crystal	system	functional	remark	result
methylated amorphous SiO2 as a model for SiOCH, with 2.8 Si–CH3 nm⁻² and 1.4 OH nm⁻²	reaction O-H* + HfCp2Cl2 → O-Hf(C5H5)2Cl* + HCl (HfCp2Cl2 = dichlorobis(cyclopentadienyl)hafnium), 1.45 nm² slab cell, gas phase at 10 Pa	transition-state theory on r2SCAN+rVV10	this method missed its lab check on sticking probabilities; one patch of a glass that a learned potential made; the slab may have a lower form	log10(r_net / s⁻¹) per site at 150 °C, competing reactions neglected 0.2; log10(r_net / s⁻¹) per site at 250 °C, competing reactions neglected -0.3; log10(r_net / s⁻¹) per site at 350 °C, competing reactions neglected -0.7; log10(r_net / s⁻¹) per site at 450 °C, competing reactions neglected -1.0
amorphous Si3N4 with 4.3 NH2 and 4.3 NH per nm²	reaction BuCCH → C6H10* (in which the surface's Si-N bond parts; BuCCH = 1-hexyne), 1.16 nm² cell, gas at 10 Pa	transition-state theory on r2SCAN+rVV10	this method missed its lab check on sticking probabilities; its edge-sharing tetrahedra may be unusually reactive; one patch of a glass that a learned potential made; the slab has a lower form; with estimated vibrations	log10(r_net / s⁻¹) per site at 150 °C, competing reactions neglected -19.4; log10(r_net / s⁻¹) per site at 250 °C, competing reactions neglected -15.9; log10(r_net / s⁻¹) per site at 350 °C, competing reactions neglected -13.5; log10(r_net / s⁻¹) per site at 450 °C, competing reactions neglected -11.7
clean ruthenium (0001) surface	reaction HfCp2Cl2 → Hf(C5H5)2Cl* + Cl* (HfCp2Cl2 = dichlorobis(cyclopentadienyl)hafnium) at a full inhibitor layer of bis(dimethylamino)dimethylsilane (bound by SiMe2(NMe2)2 → SiC6H17N2* + ½ H2; 1.9 per nm²), less one molecule per cell,, 1.57 nm² slab cell, gas phase at 10 Pa	transition-state theory on rev-vdW-DF2//r2SCAN+rVV10	not checked against measurements; from a constrained structure, not a true saddle; the product can fall back, so it assumes a further step that takes 1 s; with estimated vibrations	log10(r_net / s⁻¹) per site at 150 °C, competing reactions neglected -6.0; log10(r_net / s⁻¹) per site at 250 °C, competing reactions neglected -7.6; log10(r_net / s⁻¹) per site at 350 °C, competing reactions neglected -8.7
pristine TiN(100)	reaction [C2H5O]* + MoO2Cl2 → Cl* + [C2H5O]MoO2Cl at a full inhibitor layer of ethanol (bound by EtOH → C2H5O* + ½ H2; 6.7 per nm²), 1.78 nm² slab cell, gas phase at 10 Pa	transition-state theory on r2SCAN+rVV10	not checked against measurements; its electronic state is in doubt; the adsorbed precursor is ionized, so this holds only at about one per cell; with estimated vibrations	log10(r_net / s⁻¹) per site at 250 °C, competing reactions neglected -9.5; log10(r_net / s⁻¹) per site at 400 °C, competing reactions neglected -7.9; log10(r_net / s⁻¹) per site at 550 °C, competing reactions neglected -6.8